| crystal | case | method | remark | result |
|---|---|---|---|---|
| (101)-oriented α-cristobalite SiO₂ with 4.9 × 10¹⁴ surface F atoms/cm² | C atom (in C6H18N3Zr; bonded to 3 H and N; one of 6 alike) of reacted Zr(NMe2)4 (split into C6H18FN3Zr (with F from the slab, on O and Si) and C2H6N (on Si)), adsorbed at an areal density of 0.61/nm² | PBEsol ΔSCF on r2SCAN+rVV10 geometries | not checked against measurements; other products may be lower | core-electron binding-energy shift, C 1s, relative to C bonded to 3 H and N in Zr(NMe2)4 gas, averaged over 8 such sites 1.08 eV |
| zinc substituting for hafnium near the interface of amorphous HfO₂ on amorphous InGa₃Zn₂O₈ | site in the amorphous HfO₂ film, 0.9 Å off interface 2, CN = 6 (O) | HSE06 | one site in one model; involves a charge at which the stack's own anions bond to each other; this method missed its lab check; includes rebonding | ΔQ (0/-2) 10.4 amu^½ Å |
| p(2×2)-O/Ir(111) (0.25 ML, fcc hollow) | Cl atom (in Cl4Mo; bonded to Mo, and to Ir of the surface; Cl-Mo 2.81 Å, Cl-surface Ir 2.40 Å) of reacted MoCl5 (split into Cl4Mo (on Ir and O) and Cl (on Ir)), adsorbed at an areal density of 0.98/nm² | r2SCAN on r2SCAN+rVV10 geometries | other products may be lower | Cl Bader charge (ground state) -0.42 e; Bader atomic charge q(Cl) in the core-hole final state, hole charge counted 0.03 e; Bader electrons gained by the adsorbate upon core-hole creation (overestimates the charge transfer) 0.71 |
| non-crystalline ZnSnO₃ | reaction Zn-O + H2O → Zn-OH + H-O of one molecule with one Zn-O bond, at a representative 2.06 Å Zn–O bond, with the attacked Zn coordinated by 5 O, and the leaving O by 2 Sn and 2 Zn at 104°, 109° and 110° to that bond | r2SCAN+rVV10 | this method missed its lab check on reaction energies; a learned potential made the glass; other bonds change too; the search is unsure in glasses with a metal; the energy may include a settling of the glass | ΔGr (T = 25 °C, pi = 1 bar for every gas) 1.51 eV; ΔGr (T = 400 °C, pi = 1 bar for every gas) 2.16 eV; ΔGr (T = 900 °C, pi = 1 bar for every gas) 2.97 eV |